First-principles data

Within r²SCAN+rVV10, a zero-bias junction of w-Al0.67Sc0.33N(0001) with Ti-terminated TiN(111) on both sides (8 cation planes thick, ordered alloy with zigzag chains of the rarer cation, rock-salt TiN strained to fit the film, abrupt single-domain model, with Pt in place of the metal of the electrode's first plane at its top interface, polarized away from the top interface, planes counted from the interface that the polarization points away from) (remark: not checked against measurements; the electrode is strained by up to 5.6%; an electrode reconstructed) is found to have a N(E_F) in cation plane 1 of 0.0093 per eV per cation, a N(E_F) in cation plane 2 of 0.0012 per eV per cation, a N(E_F) in cation plane 3 of 0.00015 per eV per cation, a N(E_F) in cation plane 4 of 8.2e-05 per eV per cation, a N(E_F) in cation plane 5 of 0.00044 per eV per cation and a N(E_F) in cation plane 6 of 0.0016 per eV per cation.

Within r²SCAN+rVV10, a shorted capacitor of wurtzite Al0.67Sc0.33N (0001) between Ru(0001) electrodes (8 cation planes thick, ordered alloy with zigzag chains of the rarer cation, hcp Ru strained to fit the film, abrupt single-domain model, with 1/3 N removed for each outermost cation at its top interface, polarized away from the top interface, planes counted from the interface that the polarization points away from) (remark: not checked against measurements) is found to have a N(E_F) in cation plane 1 of 0.061 per eV per cation, a N(E_F) in cation plane 2 of 0.0054 per eV per cation, a N(E_F) in cation plane 3 of 0.00059 per eV per cation, a N(E_F) in cation plane 4 of 0.00011 per eV per cation, a N(E_F) in cation plane 5 of 0.00035 per eV per cation and a N(E_F) in cation plane 6 of 0.0013 per eV per cation.

Within r²SCAN+rVV10, a zero-bias junction of w-Zn0.67Mg0.33O(0001) with V-terminated VN(111) on both sides (8 cation planes thick, ordered alloy with zigzag chains of the rarer cation, rock-salt VN strained to fit the film, single domain, planes counted from the interface that the polarization points away from) (remark: not checked against measurements; an electrode reconstructed; an interface reacted) is found to have a N(E_F) in cation plane 1 of 0.10 per eV per cation, a N(E_F) in cation plane 2 of 0.018 per eV per cation, a N(E_F) in cation plane 3 of 0.0029 per eV per cation, a N(E_F) in cation plane 4 of 0.00053 per eV per cation, a N(E_F) in cation plane 5 of 0.00031 per eV per cation and a N(E_F) in cation plane 6 of 0.0035 per eV per cation.

Within r²SCAN+rVV10, the Ir(111)/w-Al0.67Sc0.33N(0001)/Ir(111) capacitor in short circuit (8 cation planes thick, ordered alloy with zigzag chains of the rarer cation, fcc Ir strained to fit the film, abrupt single-domain model, polarized from bottom to top, with one N vacancy in the outermost layer at the top interface, one per 55 Å², neutral cell, planes counted from the interface that the polarization points away from) (remark: not checked against measurements) is found to have a N(E_F) in cation plane 1 of 0.039 per eV per cation, a N(E_F) in cation plane 2 of 0.0031 per eV per cation, a N(E_F) in cation plane 3 of 0.00061 per eV per cation, a N(E_F) in cation plane 4 of 9.5e-05 per eV per cation, a N(E_F) in cation plane 5 of 0.00017 per eV per cation and a N(E_F) in cation plane 6 of 0.00049 per eV per cation.

a zero-bias MIM junction of FE Hf0.5Zr0.5O2(001) (Pca2_1) with Mo(110) on both sides (8 cation planes thick, ordered alloy, bcc Mo strained to fit the film, abrupt single-domain model, polarization counted from cubic fluorite, polarized from bottom to top, with one added H atom between cation planes 5 and 6 from the bottom, one per 79 Å², neutral cell, planes counted from the interface that the polarization points away from) was studied in r²SCAN+rVV10 (remark: not checked against measurements), where its N(E_F) in cation plane 1 equals 0.10 per eV per cation, its N(E_F) in cation plane 2 equals 0.0066 per eV per cation, its N(E_F) in cation plane 3 equals 0.00037 per eV per cation, its N(E_F) in cation plane 4 equals 3.5e-05 per eV per cation, its N(E_F) in cation plane 5 equals 5.9e-05 per eV per cation and its N(E_F) in cation plane 6 equals 0.00087 per eV per cation.

a shorted capacitor of wurtzite Al0.67Sc0.33N (0001) on Pt(111) and under Hf-ended HfN(111) (8 cation planes thick, ordered alloy with zigzag chains of the rarer cation, fcc Pt and rock-salt HfN strained to fit the film, abrupt single-domain model, polarized toward the top interface, planes counted from the interface that the polarization points away from) was studied in r²SCAN+rVV10 (remark: not checked against measurements), where its N(E_F) in cation plane 1 equals 0.021 per eV per cation, its N(E_F) in cation plane 2 equals 0.0048 per eV per cation, its N(E_F) in cation plane 3 equals 0.00045 per eV per cation, its N(E_F) in cation plane 4 equals 0.00012 per eV per cation, its N(E_F) in cation plane 5 equals 6.5e-05 per eV per cation and its N(E_F) in cation plane 6 equals 0.00034 per eV per cation.

Within r²SCAN+rVV10, a shorted capacitor of polar (Pca21) Hf0.5Zr0.5O2 (001) on Ti-ended TiN(111) and under Pd(111) (8 cation planes thick, ordered alloy, rock-salt TiN and fcc Pd strained to fit the film, abrupt single-domain model, polarization counted from cubic fluorite, polarized toward the top interface, planes counted from the interface that the polarization points away from) (remark: not checked against measurements; the top electrode is strained by up to 5.4%) is found to have a N(E_F) in cation plane 1 of 0.15 per eV per cation, a N(E_F) in cation plane 2 of 0.0050 per eV per cation, a N(E_F) in cation plane 3 of 0.00039 per eV per cation, a N(E_F) in cation plane 4 of 3.6e-05 per eV per cation, a N(E_F) in cation plane 5 of 4.6e-05 per eV per cation and a N(E_F) in cation plane 6 of 0.00067 per eV per cation.

Within r²SCAN+rVV10, a shorted capacitor of polar (Pca21) Hf0.5Zr0.5O2 (001) between W(110) electrodes (8 cation planes thick, ordered alloy, bcc W strained to fit the film, abrupt single-domain model, polarization counted from cubic fluorite, with Mo in place of all the outermost cations and 1 O added for each outermost cation at its top interface, polarized toward the top interface, planes counted from the interface that the polarization points away from) (remark: not checked against measurements) is found to have a N(E_F) in cation plane 1 of 0.096 per eV per cation, a N(E_F) in cation plane 2 of 0.0055 per eV per cation, a N(E_F) in cation plane 3 of 0.00028 per eV per cation, a N(E_F) in cation plane 4 of 2.3e-05 per eV per cation, a N(E_F) in cation plane 5 of 9.3e-05 per eV per cation and a N(E_F) in cation plane 6 of 0.0013 per eV per cation.

Within r²SCAN+rVV10, a zero-bias MIM junction of FE Hf0.5Zr0.5O2(001) (Pca2_1) with Rh(110) on both sides (8 cation planes thick, ordered alloy, fcc Rh strained to fit the film, abrupt single-domain model, polarization counted from cubic fluorite, polarized from bottom to top, with one O moved from the film's outermost layer into the electrode at the bottom interface, one per 79 Å², neutral cell, planes counted from the interface that the polarization points away from) (remark: not checked against measurements; an electrode reconstructed; the defect may be spread over several sites) is found to have a N(E_F) in cation plane 1 of 0.056 per eV per cation, a N(E_F) in cation plane 2 of 0.0040 per eV per cation and a N(E_F) in cation plane 3 of 0.00021 per eV per cation.

Within r²SCAN+rVV10, a shorted PbTiO3 FeCAP (P4mm phase, (001) orientation) with SrO-terminated SrRuO3(001) on both sides (17 cation planes thick, ending in TiO2, cubic perovskite SrRuO3 strained to fit the film, abrupt single-domain model, with Nb in place of all the outermost cations at its top interface, polarized away from the top interface, reached by spontaneous reversal from the opposite polarity, planes counted from the interface that the polarization points away from) (remark: not checked against measurements) is found to have a N(E_F) in cation plane 1 of 0.16 per eV per cation, a N(E_F) in cation plane 2 of 0.0011 per eV per cation, a N(E_F) in cation plane 3 of 0.00052 per eV per cation, a N(E_F) in cation plane 4 of 4.7e-05 per eV per cation, a N(E_F) in cation plane 5 of 0.00082 per eV per cation and a N(E_F) in cation plane 6 of 0.00011 per eV per cation.

Within r²SCAN+rVV10, a short-circuited capacitor of tetragonal P4mm BaTiO3(001) with VN(001) electrodes (16 cation planes thick, ending in TiO2 below and BaO above, rock-salt VN strained to fit the film, abrupt single-domain model, polarized away from the top interface, planes counted from the interface that the polarization points away from) (remark: not checked against measurements) is found to have a N(E_F) in cation plane 1 of 0.036 per eV per cation, a N(E_F) in cation plane 2 of 0.44 per eV per cation, a N(E_F) in cation plane 3 of 0.0060 per eV per cation, a N(E_F) in cation plane 4 of 0.53 per eV per cation, a N(E_F) in cation plane 5 of 0.0053 per eV per cation and a N(E_F) in cation plane 6 of 0.33 per eV per cation.

Within r²SCAN+rVV10, a shorted capacitor of tetragonal (P4mm) PbTiO3 (001) between Cr(001) electrodes (16 cation planes thick, ending in TiO2 below and PbO above, bcc Cr strained to fit the film, abrupt single-domain model, polarized toward the top interface, planes counted from the interface that the polarization points away from) (remark: not checked against measurements) is found to have a N(E_F) in cation plane 1 of 0.20 per eV per cation, a N(E_F) in cation plane 2 of 0.0046 per eV per cation, a N(E_F) in cation plane 3 of 0.0042 per eV per cation, a N(E_F) in cation plane 4 of 0.00012 per eV per cation, a N(E_F) in cation plane 5 of 0.00020 per eV per cation and a N(E_F) in cation plane 6 of 1.3e-05 per eV per cation.

Within r²SCAN+rVV10, a short-circuited Ru(0001)/wurtzite AlN(0001)/Ru(0001) capacitor (16 cation planes thick, hcp Ru strained to fit the film, abrupt single-domain model, planes counted from the interface that the polarization points away from) (remark: not checked against measurements) is found to have a N(E_F) in cation plane 1 of 0.0065 per eV per cation, a N(E_F) in cation plane 2 of 0.00058 per eV per cation, a N(E_F) in cation plane 3 of 6.2e-05 per eV per cation, a N(E_F) in cation plane 4 of 6.3e-06 per eV per cation, a N(E_F) in cation plane 5 of 6.7e-07 per eV per cation and a N(E_F) in cation plane 6 of 7.9e-08 per eV per cation.

a Hf0.5Zr0.5O2(100) thin-film capacitor (tetragonal P42/nmc phase, Ru(0001) electrodes, short-circuited) (8 cation planes thick, ordered alloy, clamped to the polar phase's lattice, pseudocubic indices, fourfold axis in the plane along the polar phase's long axis, hcp Ru strained to fit the film, abrupt single-domain model, planes counted from an interface, mean of both sides) was studied in r²SCAN+rVV10 (remark: not checked against measurements; the electrode is strained by up to 5.9%), where its N(E_F) in cation plane 1 equals 0.11 per eV per cation, its N(E_F) in cation plane 2 equals 0.0053 per eV per cation, its N(E_F) in cation plane 3 equals 0.00044 per eV per cation and its N(E_F) in cation plane 4 equals 3.7e-05 per eV per cation.